r2SCAN+U run on NiMn2Fe3(PO4)6 (space group P1) finished: nearest-neighbour P–O distance = 1.50 Å, nearest-neighbour Fe–O distance = 1.88 Å, nearest-neighbour Ni–O distance = 1.88 Å, nearest-neighbour Mn–O distance = 1.97 Å
r2SCAN+U+rVV10 run on Rb2CoI4 (space group P21/m) finished: ratio of bulk modulus to shear modulus = 2.50, longitudinal sound velocity = 2.07 km s⁻¹, speed of sound (transverse waves) = 1.05 km s⁻¹, average speed of sound = 1.18 km s⁻¹, Debye temperature θD = 101 K, theoretical minimum κL = 0.19 W/m·K